{"formula": "cubic NaAc2FeO6", "sg": "Fm-3m, no. 225", "xc": "GGA-PBEsol", "remark": "not the ground state; without LO-TO splitting", "top zone-centre optical mode [cm⁻¹]": 738}
{"formula": "monoclinic Mg5FeS6", "sg": "C2/m, no. 12", "xc": "r²SCAN", "remark": "doubtful: the run may have ended in a false, metastable or unconverged electronic or spin state", "DOS within ~0.4 eV of E_F [states/eV per atom]": 0.226, "spin polarization near the Fermi level [%]": -99.99}
{"formula": "monoclinic Fe10SnSi", "sg": "C2/m, no. 12", "xc": "GGA-PBEsol", "DOS within ~0.4 eV of E_F [states/eV per atom]": 0.854, "spin polarization near the Fermi level [%]": 9.08, "maximum atom-resolved spin moment [μ_B]": 2.332}
{"formula": "tetragonal MoMnPt4Al2", "sg": "P4mm, no. 99", "xc": "PET-OMat-S (machine-learned potential)", "incompressibility [GPa]": 185}
{"formula": "hexagonal GaBr2I", "sg": "P6_3/mmc, no. 194", "xc": "GGA-PBEsol", "remark": "doubtful: it relaxed to a cell whose proportions differ from the given one's by over 8%", "single-crystal elastic constant C44 [GPa]": -4.18}
{"formula": "Ni3AgCuGa3", "sg": "Pmm2", "case": "+1.5% biaxial strain in the (100) plane, other dimensions held", "xc": "PET-MAD-S 1.6 (machine-learned potential)", "strain energy [meV per atom]": 4.992, "mean in-plane normal stress in the tension-positive convention [GPa]": 3.940}
{"formula": "monoclinic Mn2FePtNi8", "sg": "Cm, no. 8", "xc": "PBEsol+DMFT", "maximum dynamically screened moment of a d shell in the paramagnetic state [μ_B]": 3.478, "highest instantaneous on-site magnetic moment of the d electrons [μ_B]": 3.650}
{"formula": "monoclinic Mg2TlAl2", "sg": "P2/m, no. 10", "xc": "GGA-PBEsol", "density [g cm⁻³]": 4.934, "nearest-neighbor distance averaged over all atoms [angstrom]": 2.844, "lattice constant a [angstrom]": 4.460, "b-axis lattice constant [angstrom]": 3.171, "length of lattice vector c [angstrom]": 7.633, "lattice angle β of the conventional cell [degrees]": 106.9}
{"formula": "cubic Sc2RuCu", "sg": "Fm-3m, no. 225", "xc": "RPA@r2SCAN", "ΔE_f [eV per atom]": -0.45}
{"formula": "cubic Ca2NdRuO6", "sg": "Fm-3m, no. 225", "case": "cell parameters taken from Ba2NdRuO6", "xc": "r²SCAN", "remark": "doubtful: the run may have ended in a false, metastable or unconverged electronic or spin state", "net magnetic moment μ [Bohr magnetons per atom]": 0.31}
{"formula": "orthorhombic Au2Ag3NiIn2", "sg": "Amm2, no. 38", "xc": "GGA-PBEsol", "incompressibility [GPa]": 128}
{"formula": "tetragonal Ba2FeF6", "sg": "I4/mmm, no. 139", "case": "ferromagnetic (001) planes stacked antiferromagnetically", "xc": "GGA-PBEsol", "mean atomic volume [Å3/atom]": 15.1}
{"formula": "tetragonal BaLaFe2O5", "sg": "P4/mmm, no. 123", "xc": "HLE17", "DOS within ~0.2 eV of E_F [states/eV per atom]": 0.183, "spin polarization near the Fermi level [%]": -53.58, "maximum atom-resolved spin moment [μ_B]": 3.764}
{"formula": "orthorhombic Mo3WTe8", "sg": "Imm2, no. 44", "case": "biaxially strained by +0.75% in the (010) plane", "xc": "rev-vdW-DF2", "m_h* (harmonic average over directions) [mₑ]": 1.413, "strain energy [meV per atom]": 1.246, "mean in-plane normal stress in the tension-positive convention [GPa]": 1.104}
{"formula": "Ni2AsI", "sg": "R3m", "xc": "r2SCAN+rVV10", "lattice constant a [angstrom]": 3.691, "length of lattice vector c [angstrom]": 20.40, "density [g cm⁻³]": 6.607, "nearest-neighbor distance averaged over all atoms [angstrom]": 2.357, "distance from arsenic to the closest atom in its first coordination shell [angstrom]": 2.305, "longest As bond length in the first coordination shell [angstrom]": 2.310}
{"formula": "rhombohedral RaPtCl6", "sg": "R-3m, no. 166", "case": "biaxially strained by +0.75% in the (0001) plane", "xc": "HSE06", "mean atomic volume [Å3/atom]": 28.0}
{"formula": "trigonal Hf2Ni4ZnGa", "sg": "P-3m1, no. 164", "xc": "PET-OMat-S (machine-learned potential)", "ΔE_f [eV per atom]": -0.52}
{"formula": "AuPTe", "sg": "Cm", "xc": "HSE06", "calculated band-gap energy [eV]": 0.00}
{"formula": "orthorhombic Ba3Sn5", "sg": "Cmcm, no. 63", "case": "+3% (001) biaxial strain, out-of-plane dimension fixed", "xc": "SG4", "strain energy [meV per atom]": 13.54, "mean in-plane normal stress in the tension-positive convention [GPa]": 2.091}
{"formula": "Hf3NbAl12", "sg": "Im-3m", "xc": "r²SCAN", "calculated band-gap energy [eV]": 0.00}
{"formula": "trigonal TlPtBiO6", "sg": "P312, no. 149", "xc": "HSE06", "remark": "doubtful", "calculated minimum direct energy gap [eV]": 1.213}
{"formula": "C5H5ClIAs", "sg": "P21/m", "case": "at 1 GPa", "xc": "DD-RSH-CAM", "calculated minimum direct energy gap [eV]": 4.168}
{"formula": "tetragonal CuRuTi2", "sg": "P4/mmm, no. 123", "xc": "r²SCAN", "density [g cm⁻³]": 7.505, "nearest-neighbor distance averaged over all atoms [angstrom]": 2.650, "lattice constant a [angstrom]": 3.066, "length of lattice vector c [angstrom]": 18.38, "average Ti-site bond length (14 nearest neighbors) [angstrom]": 2.831}
{"formula": "tetragonal Pt4FeZn3", "sg": "I4/mmm, no. 139", "xc": "SevenNet-l3i5 (machine-learned potential)", "incompressibility [GPa]": 185}
{"formula": "tetragonal Fr2NaLiSe2", "sg": "P-4m2, no. 115", "case": "cell parameters taken from Fr2NaLiTe2", "xc": "PET-MAD-S 1.6 (machine-learned potential)", "single-crystal elastic constant C11 [GPa]": 17.49, "single-crystal elastic constant C12 [GPa]": 1.96, "single-crystal elastic constant C13 [GPa]": -1.79, "single-crystal elastic constant C33 [GPa]": -16.73, "single-crystal elastic constant C44 [GPa]": 2.44}
{"formula": "BaCaCd2Bi4", "sg": "Imma", "xc": "r²SCAN", "mean atomic volume [Å3/atom]": 32.3}
{"formula": "SnPtS4", "sg": "Imma", "xc": "SG4", "mean atomic volume [Å3/atom]": 21.8}
{"formula": "tetragonal ZrIr6Al", "sg": "P4/mmm, no. 123", "case": "-2% strain applied along the [001] axis", "xc": "HSE06", "calculated band-gap energy [eV]": 0.00}
{"formula": "rhombohedral GeHfO3", "sg": "R3m, no. 160", "xc": "rSCAN", "mean atomic volume [Å3/atom]": 14.0}
{"formula": "tetragonal Ce4CuIn3", "sg": "P4/mmm, no. 123", "xc": "r²SCAN", "mean atomic volume [Å3/atom]": 24.6}
{"formula": "trigonal Sr6IrO", "sg": "P-31m, no. 162", "case": "under uniaxial strain of +1.6% in the [0001] direction, other dimensions fixed", "xc": "r2SCAN+SOC", "DOS within ~0.2 eV of E_F [states/eV per atom]": 0.647, "strain energy [meV per atom]": 2.043, "uniaxial stress (+ tensile, − compressive) [GPa]": 0.964}
{"formula": "orthorhombic ZrCoNi", "sg": "Cmcm, no. 63", "case": "cell parameters taken from TaCoNi", "xc": "GGA-PBEsol", "DOS within ~0.2 eV of E_F [states/eV per atom]": 0.787, "Voigt–Reuss–Hill shear modulus [GPa]": 70.38, "E_Hill [GPa]": 193.8, "ν_VRH": 0.377, "polycrystalline longitudinal elastic wave velocity v_l [km s⁻¹]": 6.226, "shear sound speed (polycrystalline) [km s⁻¹]": 2.771}